First-principles data

formula; space group; case; theory; remark; result
ordered Ga0.5Al0.5Sb; P-4m2; Zn_{i} center, alloy with ordered site occupancies; r²SCAN+rVV10; a lower state may be missing; "number of unpaired spins in charge state +2 0.0; number of unpaired spins in charge state +1 1; number of unpaired spins in charge state 0 0.0"
amorphous Ga-Zn-O with Ga:Zn = 2:1; -; "O atom (bonded to 3 Ga; 2.97 Å from the defect) at an O vacancy (charge +2; the missing O was bonded to 2 Ga and 1 Zn; nearest metals Ga at 1.8 Å, Zn at 2.3 Å, Ga at 2.4 Å, Ga at 3.1 Å and Ga at 3.1 Å)"; HSE06 on r²SCAN geometries; "such values missed their lab check; a learned potential made the glass"; ¹⁷O NMR quadrupolar coupling parameter C_Q 5.81 MHz
beta-Ga2O3; C2/m; Cl on O's site next to Fe on Ga's site, charge +1, spin 5/2, on the O site with 3 Ga at a mean 1.91 Å and the Ga site with 6 O at a mean 2.00 Å, about C1 symmetry, nucleus: Fe with 5 O at 1.93 to 2.13 Å and 1 Cl at 2.40 Å, part of the defect and with the most spin; HSE06; "transition-metal guests' couplings missed their lab check; the orbital term is left out, and may be large"; "principal component of the ⁵⁷Fe hyperfine tensor (smallest in absolute value) -20.2 MHz; ⁵⁷Fe hyperfine coupling constant A_2 (principal values A_1, A_2, A_3 in order of magnitude) -20.4 MHz; largest-magnitude principal value of the ⁵⁷Fe hyperfine tensor -20.5 MHz; core spin-polarisation part of the isotropic HFCC a_iso of ⁵⁷Fe -29.6 MHz"
Sc substitutional at the S site of freestanding single-layer 2H-WS2; -; -; rev-vdW-DF2; -; ground-state charge for electron chemical potential at midgap 0.00 e
one H sitting in an O vacancy of amorphous In-Sc oxide having In:Sc = 5:1; -; averaged over sites, E_F = CBM, ½O2 and ½H2 references; HSE06; "a learned potential made the glass; not checked against measurements; some of its traps are shallow in r2SCAN, and may ionise in a larger cell; at some sites another trap is over 1 eV lower"; defect formation energy, q = -1 4.86 eV
wurtzite GaN; P63mc; Cd on Ga's site next to Cd on Ga's site, net spin 2 μB at charge 0 and 1 μB at charge -1; HSE06; -; "E(0/-) - E_VBM 0.38 eV; E_CBM - E(0/-) 2.84 eV"
RhAl(110)/SiO2(0001) coincidence interface (α-quartz, O-terminated), Co on Al site; -; Γ = 1/1.25 atoms/nm², 10:6 interface supercell, twisted by 0°, SiO2 lattice strained 0.9% and -1.1%; r2SCAN; "not checked against measurements; an idealized interface, with no sites tried inside the SiO2; the partner has distorted"; energy change on moving the solute from a substitutional site in bulk RhAl to the most stable segregation site 0.45 eV
aqueous cleavage of the Sn-O bond of Sn(OH)3-OGa(OH)2(H2O) (a cluster model of an oxide of In, Ga, Zn or Sn, such as IGZO or ITO) by acid hydrolysis with H3O⁺; -; hydrolysis reaction, 3 additional explicit waters, etchant concentration 1 mol/L; ωB97M-V/C-PCM//B3LYP-D4; "this method missed its lab check; the metal has fewer neighbors than in many solids, so may react far more easily than its film; the metal may hold too few waters; ωB97M-V's barriers on metals are below measured ones; forms with a further bridge, which can be much lower, were left out"; "Gibbs free energy barrier at 25 °C (largest rise from the reactants or any preceding minimum) 55.2 kJ/mol; log10 of the per-bond transition state theory rate in s⁻¹ at 25 °C in 1 M etchant 3.1"
cubic Y2O3; Ia-3; Ge on Y's site next to N on O's site, charge +3, spin 1/2, on the Y site with 6 O at a mean 2.28 Å, about C1 symmetry; DD-PBE0 on HSE06 geometries; -; "N↑ − N↓ summed over all Ge atoms -0.01 electrons; N↑ − N↓ summed over all N atoms 0.72 electrons; N↑ − N↓ summed over all O atoms 0.27 electrons; N↑ − N↓ summed over all Y atoms 0.01 electrons"
Co(CH2CHCH2)(CO)2 + HI → CoH(CH2CHCH2)I(CO)2 (gas phase, oxidative addition); -; -; ωB97M-V//ωB97X-D3(BJ); -; "Eckart tunneling correction factor for the highest transition state at 100 °C 1; Eckart tunneling correction factor for the highest transition state at 200 °C 1; Eckart tunneling correction factor for the highest transition state at 300 °C 1; Eckart tunneling correction factor for the highest transition state at 400 °C 1"
Ru2Al3; I4/mmm; indium diffusing by the vacancy mechanism, Al sublattice, paired with V_Al, rich limits at the elemental references or the onset of spontaneous vacancy formation, other compounds not considered; PBEsol on r²SCAN geometries; "the same calculation in r2SCAN missed its lab check; an upper bound; diffusion in real samples may be far faster"; "activation energy of diffusion with equilibrium vacancies, Ru-rich 3.09 eV; activation energy of diffusion with equilibrium vacancies, Al-rich 4.21 eV"
(2×1)-reconstructed Ge(100) surface with each dimer atom capped by a single H; -; etch step (*Ge)2(*GeH)Ge(OH) + H2O(g) + NH3(g) → (*Ge)(*GeH)Ge(OH)2 + *GeH + NH3(g) (H2O breaking the Ge-Ge back bond, with NH3 as the proton's relay), 1.28 nm² slab model; rev-vdW-DF2//r²SCAN+rVV10; "r2SCAN+rVV10 missed its lab check on barriers; a barrierless path may exist"; "energy barrier from the adsorbed reactants to the transition state 1.72 eV; transition state energy E_TS referenced to the free reactants 0.70 eV; reverse barrier height measured from the adsorbed product state 0.64 eV"
a Si vacancy near the interface of SiO2 on 4H-SiC(1-100); -; 2.1 Å into the 4H-SiC from interface 2, at a site bonded to 4 C; HSE06; one site in one model; "total spin moment in charge state -1 3 μB; shortest C···C separation across the vacancy, charge state -1 3.23 angstrom; Hirshfeld spin population of the most spin-polarized atom, C, charge state -1 0.51 μB"
CH3F* → CH3* + F* on Pt(111); -; -; harmonic transition-state theory on r²SCAN+rVV10//rev-vdW-DF2; the same calculation in rev-vdW-DF2 missed its lab check on barriers; "decadic logarithm of the forward rate coefficient in s⁻¹ at 200 °C -6.0; decadic logarithm of the forward rate coefficient in s⁻¹ at 300 °C -2.9; decadic logarithm of the forward rate coefficient in s⁻¹ at 400 °C -0.6; log10 k_b (s⁻¹ per site, unit coverages) at 300 °C -3.5; log10 of the probability of reaction per surface impingement from the gas at 300 °C -14.4"
CH3CHI adsorbed on Mo(110) precovered with 5.3 I per nm²; -; 1.12 nm² cell; rev-vdW-DF2; "this method missed its lab check on clean surfaces; the layer rearranges into a higher form than its reference, and a lower one may exist"; formation energy E_f with respect to gaseous CH4, HI and H2 1.54 eV
o-HfO2; Pca21; Sr_{Hf}–Sr_{Hf} pair, charge -1, spin 1/2, about C1 symmetry, nucleus: Sr with 8 O at 2.31 to 3.12 Å, part of the defect, 3.35 Å from the atom with the most spin; r²SCAN on HSE06 geometries; "the electron may be partly the host's own; the isotropic part lacks core polarization"; "isotropic ⁸⁷Sr hyperfine coupling constant 0.07 MHz; b(⁸⁷Sr) (hyperfine convention A∥ = a + 2b) -0.05 MHz"